{"formula": "LaPd2O4 (lanthanum palladium oxide)", "sg": "I41/a", "case": "point defect V_{La}^{×}, simulation box of 28 atoms", "xc": "HISS", "density of states within about 0.4 eV of the Fermi energy [states/eV per atom]": 0.335}